Q: What does r2SCAN+SOC give for a neutral Ag vacancy (site 2 of 3) in Mg4Ag3In [P4/mmm] (64-atom cell)?
A: The density of states N(E) averaged over approximately EF ± 0.4 eV is 0.263 states/eV per atom.

Task: estimate the GGA-PBEsol result for a neutral Zr-on-Pd antisite defect (Zr_Pd) in tetragonal Zr₂Nb₂Pd [I4/mmm] (25-atom supercell).
Answer: density of states N(E) averaged over approximately EF ± 0.4 eV 1.055 states/eV per atom

Task: estimate the r²SCAN result for a neutral Ir vacancy in Mg4IrPdIn2 [P-6m2] (32-atom cell).
Answer: density of states N(E) averaged over approximately EF ± 0.4 eV 0.399 states/eV per atom

Q: What does GGA-PBEsol give for Co substituting for Ni in Ti2Ni2Zn3 [R-3m] (1 in 8)?
A: The density of states N(E) averaged over approximately EF ± 0.4 eV is 0.494 states/eV per atom.

Q: What does r2SCAN+rVV10 give for monoclinic Ni₂CuTeS₅ [Cm]?
A: The density of states N(E) averaged over approximately EF ± 0.4 eV is 0.523 states/eV per atom.

Task: estimate the r²SCAN result for Pb substituting for Ta (Pb_Ta) in monoclinic Ta₂NbIn₂Se₆ [C2] (site fraction 1/6).
Answer: density of states N(E) averaged over approximately EF ± 0.4 eV 0.254 states/eV per atom

Task: estimate the HSEsol result for O substituting for B in tetragonal Fe2B [I4/mcm] (25% O).
Answer: density of states N(E) averaged over approximately EF ± 0.4 eV 0.295 states/eV per atom, spin polarization around the Fermi energy -45.07 %, cell spin magnetic moment 22.97 μB and largest on-site spin moment 3.021 μB

Q: What does r2SCAN+rVV10 give for tetragonal CrNi₁₄Cu [P4/mmm]?
A: The density of states N(E) averaged over approximately EF ± 0.4 eV is 1.157 states/eV per atom, the spin polarization around the Fermi energy is -47.30 % and the largest on-site spin moment is 2.618 μB.

Q: What does HSE give for Mg substituting for Sn (Mg_Sn) in tetragonal BaNi₂SnSb [P4/nmm] (Mg doping level: 10%)?
A: The density of states N(E) averaged over approximately EF ± 0.4 eV is 0.489 states/eV per atom.

Q: What does r²SCAN give for SrPbZnReO6 [I-4]?
A: The density of states N(E) averaged over approximately EF ± 0.4 eV is 0.291 states/eV per atom, the spin polarization around the Fermi energy is 89.92 %, the largest on-site spin moment is 0.809 μB and the mixing energy relative to Sr₂ZnReO₆ and Pb₂ZnReO₆ in the I4/m structure is 0.269 meV per atom.

Task: estimate the HSE result for a neutral Zr-on-Pd antisite defect (Zr_Pd) in tetragonal Zr₂PtPdCu₂In₂ [P4̄m2] (32-atom supercell).
Answer: density of states N(E) averaged over approximately EF ± 0.4 eV 0.424 states/eV per atom

Task: estimate the mTASK result for Mo substituting for Nb (Mo_Nb) (14-fold site) in tetragonal Ta₃Nb₄Fe [P4/mmm] (site fraction 1/16) (remark: doubtful).
Answer: density of states N(E) averaged over approximately EF ± 0.4 eV 0.980 states/eV per atom, spin polarization around the Fermi energy 1.85 %, cell spin magnetic moment 2.724 μB and largest on-site spin moment 2.556 μB

Q: What does optB88-vdW give for a neutral vacant Te site (Va_Te) (next to 2 Cd, 2 Pb and 2 Sn) in monoclinic Pb₃CdSn₂Te₆ [Pm] (24-atom supercell)?
A: The density of states N(E) averaged over approximately EF ± 0.4 eV is 0.197 states/eV per atom.

Q: What does r2SCAN+SOC give for a neutral vacant Pt site (Va_Pt) (site 4 of 4) in tetragonal Nb₂Pt₉Au [P4/mmm] (24-atom supercell)?
A: The density of states N(E) averaged over approximately EF ± 0.4 eV is 0.482 states/eV per atom.

Task: estimate the r²SCAN result for tetragonal Mg₁₂AuIn₃ [P4/mmm].
Answer: density of states N(E) averaged over approximately EF ± 0.4 eV 0.400 states/eV per atom

Task: estimate the r²SCAN result for a neutral vacant Sc site (Va_Sc) (next to 2 As, 3 Bi and 1 P) in monoclinic Sc₄PAsBi₂ [P2/m] (32-atom supercell).
Answer: density of states N(E) averaged over approximately EF ± 0.4 eV 0.316 states/eV per atom

Q: What does DFT-LDA give for a neutral Au-on-Ag antisite defect (Au_Ag) in triclinic Au₅Ag₄Zn₄ [P1̄] (26-atom supercell) (remark: doubtful)?
A: The density of states N(E) averaged over approximately EF ± 0.4 eV is 0.303 states/eV per atom.

Q: What does HSE give for tetragonal MnFeSi₂ [P4/mmm] (remark: doubtful: a missing or small moment may come from starting with too little spin, or none)?
A: The density of states N(E) averaged over approximately EF ± 0.4 eV is 0.533 states/eV per atom.

Q: What does r2SCAN+rVV10 give for a neutral N vacancy in CoCN2 [P63/mmc] (32-atom cell)?
A: The density of states N(E) averaged over approximately EF ± 0.4 eV is 0.327 states/eV per atom, the spin polarization around the Fermi energy is 6.77 %, the cell spin magnetic moment is 19.03 μB and the largest on-site spin moment is 2.472 μB.

Task: estimate the r2SCAN+SOC result for monoclinic Au₈Ga₃Sn₂ [C2/m].
Answer: density of states N(E) averaged over approximately EF ± 0.4 eV 0.298 states/eV per atom

Q: What does r2SCAN+SOC give for O substituting for C (O_C) (site 1 of 6) in trigonal TiHf₄NbC₆ [P3m1] (site fraction 1/24)?
A: The density of states N(E) averaged over approximately EF ± 0.4 eV is 0.188 states/eV per atom.

Q: What does r²SCAN give for Ag substituting for Pt (Ag_Pt) in tetragonal PtPd₂Ni₉ [P4/mmm] (site fraction 1/4)?
A: The density of states N(E) averaged over approximately EF ± 0.4 eV is 1.102 states/eV per atom, the spin polarization around the Fermi energy is -73.61 %, the cell spin magnetic moment is 32.03 μB and the largest on-site spin moment is 0.871 μB.

Task: estimate the vdW-DF3-opt1 result for Pb substituting for Ga (Pb_Ga) in tetragonal Ir₂InGa [P4/mmm] (site fraction 1/8).
Answer: density of states N(E) averaged over approximately EF ± 0.4 eV 0.336 states/eV per atom

Task: estimate the vdW-DF2 result for hexagonal Ni₂Ge (dinickel germanide) [P6₃/mmc].
Answer: density of states N(E) averaged over approximately EF ± 0.4 eV 0.556 states/eV per atom